[PBE0-D3(BJ)//ωB97X-D3(BJ)] gaseous Ca(O2CH)2, name: bis(formato)calcium (remark: not checked against measurements): vertical IP = 10.42 eV, ionization energy (adiabatic, cation rearranged) = 9.75 eV, EA_adiab = 0.37 eV, vertical detachment energy of the anion = 0.77 eV
[CCSD(T)//ωB97X-D3(BJ)] gaseous Pt(CO)2(PH3), name: dicarbonyl(phosphine)platinum (remark: not checked against measurements): vertical IP = 8.45 eV, adiabatic ionisation potential (AIP) = 7.69 eV, E(neutral) − E(anion) with both at the neutral equilibrium geometry = 0.51 eV, EA_adiab = 0.73 eV, vertical detachment energy of the anion = 0.80 eV
[CCSD(T)//ωB97X-D3(BJ)] gaseous Te(OH)2, name: dihydroxotellurium (remark: not checked against measurements): vertical IP = 8.61 eV, adiabatic ionisation potential (AIP) = 8.38 eV, EA_adiab = 0.96 eV, vertical detachment energy of the anion = 2.60 eV
[r2SCAN-D4//ωB97X-D3(BJ)] gaseous Cd(OH), name: hydroxocadmium (remark: not checked against measurements): vertical IP = 8.50 eV, adiabatic ionisation potential (AIP) = 8.46 eV, E(neutral) − E(anion) with both at the neutral equilibrium geometry = 1.53 eV, EA_adiab = 1.65 eV, vertical detachment energy of the anion = 1.76 eV
[r2SCAN-D4//ωB97X-D3(BJ)] gaseous RuF2(CO)2, name: dicarbonyldifluororuthenium (remark: not checked against measurements; a ground state's spin is unsure): vertical IP = 9.88 eV, adiabatic ionisation potential (AIP) = 9.36 eV, E(neutral) − E(anion) with both at the neutral equilibrium geometry = 1.81 eV, EA_adiab = 3.29 eV
[CCSD(T)//ωB97X-D3(BJ)] gaseous TeI, name: tellurium monoiodide (remark: not checked against measurements): vertical IP = 8.35 eV, adiabatic ionisation potential (AIP) = 8.39 eV, EA_adiab = 2.37 eV
[PBE0-D3(BJ)//ωB97X-D3(BJ)] gaseous P(vinyl)2, name: divinylphosphorus (remark: not checked against measurements): vertical IP = 7.55 eV, adiabatic ionisation potential (AIP) = 7.50 eV, E(neutral) − E(anion) with both at the neutral equilibrium geometry = 1.17 eV, EA_adiab = 1.30 eV, vertical detachment energy of the anion = 1.33 eV
[B2GP-PLYP-D3(BJ)//ωB97X-D3(BJ)] gaseous MoO(NH2)2, name: diamidooxomolybdenum (remark: not checked against measurements; a ground state's spin is unsure): vertical IP = 6.90 eV, adiabatic ionisation potential (AIP) = 6.90 eV, E(neutral) − E(anion) with both at the neutral equilibrium geometry = 0.02 eV, EA_adiab = 0.87 eV
[B2GP-PLYP-D3(BJ)//ωB97X-D3(BJ)] gaseous SiH3(nPr), name: propylsilane (remark: not checked against measurements): vertical IP = 10.64 eV, adiabatic ionisation potential (AIP) = 9.61 eV
[r2SCAN-D4//ωB97X-D3(BJ)] gaseous GaMe2(NMe3), name: dimethyl(trimethylamine)gallium (remark: not checked against measurements): vertical IP = 5.88 eV, adiabatic ionisation potential (AIP) = 4.80 eV, EA_adiab = 0.37 eV, vertical detachment energy of the anion = 0.86 eV
[ωB97M-V//ωB97X-D3(BJ)] gaseous GeCl3I, name: trichloroiodogermane: vertical IP = 10.25 eV
[B2GP-PLYP-D3(BJ)//ωB97X-D3(BJ)] gaseous GeH2Et, name: ethyldihydridogermanium (remark: not checked against measurements): vertical IP = 7.94 eV, adiabatic ionisation potential (AIP) = 7.13 eV, E(neutral) − E(anion) with both at the neutral equilibrium geometry = 0.75 eV, EA_adiab = 1.38 eV, vertical detachment energy of the anion = 1.89 eV
[CCSD(T)//ωB97X-D3(BJ)] gaseous InH3(PH3), name: trihydrido(phosphine)indium (remark: not checked against measurements): vertical IP = 9.81 eV, adiabatic ionization energy (AIE) with the cation as a loose complex of fragments = 7.39 eV, adiabatic electron affinity (optimised anion fragmented but still loosely held together) = 0.30 eV, vertical detachment energy of the anion (weakly bound fragments) = 1.30 eV
[r2SCAN-D4//ωB97X-D3(BJ)] gaseous Fe(CO)3(NCMe), name: (acetonitrile)tricarbonyliron (remark: not checked against measurements): vertical IP = 7.33 eV, E(neutral) − E(anion) with both at the neutral equilibrium geometry = 0.75 eV, EA_adiab = 1.33 eV, vertical detachment energy of the anion = 1.55 eV
[B2GP-PLYP-D3(BJ)//ωB97X-D3(BJ)] gaseous VO2Br, name: bromodioxovanadium (remark: not checked against measurements): vertical IP = 11.02 eV, E(neutral) − E(anion) with both at the neutral equilibrium geometry = 1.97 eV, EA_adiab = 2.43 eV
[PBE0-D3(BJ)//ωB97X-D3(BJ)] gaseous SnCl4(PH3), name: tetrachloro(phosphine)tin (remark: not checked against measurements): vertical IP = 10.25 eV, E(neutral) − E(anion) with both at the neutral equilibrium geometry = 1.31 eV, EA_adiab = 2.44 eV, vertical detachment energy of the anion = 3.45 eV
[ωB97M-V//ωB97X-D3(BJ)] gaseous RhI(CO)3, name: tricarbonyliodorhodium (remark: not checked against measurements): vertical IP = 8.58 eV, adiabatic ionisation potential (AIP) = 8.58 eV, EA_adiab = 1.63 eV
[PBE0-D3(BJ)//ωB97X-D3(BJ)] gaseous Te(vinyl)2, name: divinyltellurium (remark: not checked against measurements): vertical IP = 7.68 eV, adiabatic ionisation potential (AIP) = 7.51 eV
[CCSD(T)//ωB97X-D3(BJ)] gaseous Ga(PH3), name: (phosphine)gallium (remark: not checked against measurements): vertical IP = 5.48 eV, adiabatic ionisation potential (AIP) = 5.35 eV, E(neutral) − E(anion) with both at the neutral equilibrium geometry = 0.21 eV, EA_adiab = 0.33 eV, vertical detachment energy of the anion = 0.39 eV
[PBE0-D3(BJ)//ωB97X-D3(BJ)] gaseous ZnMePh, name: methyl(phenyl)zinc (remark: not checked against measurements): vertical IP = 8.82 eV, adiabatic ionisation potential (AIP) = 8.41 eV
[r2SCAN-D4//ωB97X-D3(BJ)] gaseous SiClBr3, name: tribromochlorosilane (remark: this method's mean absolute error is over its lab check's limit): vertical IP = 10.20 eV
[ωB97M-V//ωB97X-D3(BJ)] gaseous AlFI2, name: fluorodiiodoaluminium: vertical IP = 10.01 eV, adiabatic ionisation potential (AIP) = 9.76 eV
[PBE0-D3(BJ)//ωB97X-D3(BJ)] gaseous SiFCl2, name: dichlorofluorosilyl radical (remark: not checked against measurements): vertical IP = 9.60 eV, E(neutral) − E(anion) with both at the neutral equilibrium geometry = 1.71 eV, vertical detachment energy of the anion = 3.54 eV
[ωB97M-V//ωB97X-D3(BJ)] gaseous ZnEt2(py), name: diethyl(pyridine)zinc (remark: not checked against measurements): vertical IP = 7.82 eV, adiabatic ionisation potential (AIP) = 6.91 eV, EA_adiab = 0.44 eV, vertical detachment energy of the anion = 0.74 eV
[ωB97M-V//ωB97X-D3(BJ)] gaseous Cu(NEt2), name: (diethylamido)copper (remark: not checked against measurements): vertical IP = 6.78 eV, adiabatic ionisation potential (AIP) = 6.53 eV, E(neutral) − E(anion) with both at the neutral equilibrium geometry = 0.64 eV, EA_adiab = 0.75 eV, vertical detachment energy of the anion = 0.84 eV
[ωB97M-V//ωB97X-D3(BJ)] gaseous NClBr, name: bromochloronitrogen (remark: not checked against measurements): vertical IP = 9.99 eV, adiabatic ionisation potential (AIP) = 9.79 eV, E(neutral) − E(anion) with both at the neutral equilibrium geometry = 1.73 eV, adiabatic electron affinity (optimised anion fragmented but still loosely held together) = 2.28 eV
[PBE0-D3(BJ)//ωB97X-D3(BJ)] gaseous GaS, name: gallium monosulfide (remark: not checked against measurements): vertical IP = 9.30 eV, adiabatic ionisation potential (AIP) = 8.94 eV, E(neutral) − E(anion) with both at the neutral equilibrium geometry = 2.61 eV, vertical detachment energy of the anion = 2.66 eV
[B2GP-PLYP-D3(BJ)//ωB97X-D3(BJ)] gaseous BCl(NH2), name: amidochloroboron (remark: not checked against measurements): vertical IP = 8.34 eV, adiabatic ionisation potential (AIP) = 6.80 eV, E(neutral) − E(anion) with both at the neutral equilibrium geometry = 0.20 eV, EA_adiab = 0.57 eV, vertical detachment energy of the anion = 1.18 eV
[B2GP-PLYP-D3(BJ)//ωB97X-D3(BJ)] gaseous SiCl2(OH)2, name: dichlorodihydroxysilane (remark: not checked against measurements): vertical IP = 11.66 eV, adiabatic ionisation potential (AIP) = 10.99 eV, EA_adiab = 0.10 eV, vertical detachment energy of the anion = 2.81 eV
[r2SCAN-D4//ωB97X-D3(BJ)] gaseous PbBr, name: lead monobromide (remark: not checked against measurements): vertical IP = 7.41 eV, adiabatic ionisation potential (AIP) = 7.36 eV, E(neutral) − E(anion) with both at the neutral equilibrium geometry = 1.20 eV, EA_adiab = 1.37 eV, vertical detachment energy of the anion = 1.41 eV
[ωB97M-V//ωB97X-D3(BJ)] gaseous Ti(NH2)2(NMe2), name: diamido(dimethylamido)titanium (remark: not checked against measurements): vertical IP = 6.34 eV, adiabatic ionisation potential (AIP) = 6.17 eV
[ωB97M-V//ωB97X-D3(BJ)] gaseous SiHBr, name: bromosilylene: vertical IP = 9.32 eV, adiabatic ionisation potential (AIP) = 9.01 eV